[DFT-PBEsol] Hf₅Te in C2/m, #12: mean density of states in a window of roughly ±0.2 eV centred on EF = 0.965 states/eV per atom
[revTPSS] Zr₂VC₃ in P3̄m1, #164: mean density of states in a window of roughly ±0.2 eV centred on EF = 0.399 states/eV per atom
[DFT (LDA)] PtTa2S3Se3 in P3m1: mean density of states in a window of roughly ±0.2 eV centred on EF = 0.453 states/eV per atom
[DFT-HSE06] TiOsP in P6̄2m, #189: mean density of states in a window of roughly ±0.2 eV centred on EF = 0.494 states/eV per atom